DSH predicts that trigonal Al3Ga2InP6 (P3m1, No. 156) has a computed largest eigenvalue gap in the neighborhood of the Fermi level of 2.118 eV and a computed highest occupied to lowest unoccupied eigenvalue gap of 2.118 eV.

r2SCAN predicts that the trigonal AlZn2Pd6La3(10-10) surface (P-3m1, No. 164) (14.7 Å thick film) has an average nearest-neighbor distance of 2.611 Å, a z_max − z_min of the slab's atomic positions of 13.41 Å and a shortest nearest-neighbor distance of 2.393 Å.

r2SCAN+D3(BJ) predicts that Cl at the F position (1-fold site) in monoclinic CsSbF4 (C2, No. 5) (1 in every 16 substituted) has a substitutional energy of 1.99 eV.

PBEsol predicts that Ni at the Pt position (site 1 of 2) in tetragonal Pt3Cr (I4/mmm, No. 139) (1 in every 24 substituted) has a DOS near E_F (about ±0.4 eV) of 1.057 states/eV per atom, an electron spin polarization in an energy window around E_F of 2.42 % and a maximum spin magnetic moment on a single atom of 2.532 μB.

AM05 predicts that the tetragonal Co3RhMn4(100) surface (I4/mmm, No. 139) (10.1 Å thick film) has a magnetic moment per atom of 2.17 μB per atom.

r2SCAN gives the trigonal Ti6N2O(10-10) surface (P-31m, No. 162) (13.4 Å thick film) a WF of 3.13 eV.

rev-vdW-DF2 predicts that a sheet of hexagonal SnAsSe3 (P6_3mc, No. 186) (layer count 1) has an E_form of -0.17 eV atom⁻¹.

r2SCAN+rVV10 predicts that the orthorhombic NiCoAs(010) surface (Pnma, No. 62) (3.5 Å thick film) has a surface energy γ of 1.63 J/m2.